MoNiO₄ (Cmcm) was studied in r2SCAN+U, where its ΔE_f equals -1.73 eV per atom. As measured, MoNiO4 (C2/m) has a formation enthalpy of -251.3 kcal/mol (298 K). Ni₇CrC (F4̄3m) was studied in PBE, where its crystallographic density D_x equals 8.17 g cm⁻³, its E_hull (compound itself excluded from the hull) equals 95 meV/atom, its E_coh equals 4.96 eV per atom and its DOS at the Fermi level equals 1.03 per eV per atom. Within PBE, Ga₅Ni₇Tb₆ (Cm) is found to have a mean atomic volume of 18.0 Å³ per atom. Re₂LaB₂ (I4/mmm) was studied in r²SCAN, where its net magnetization equals 0.00 μB/atom.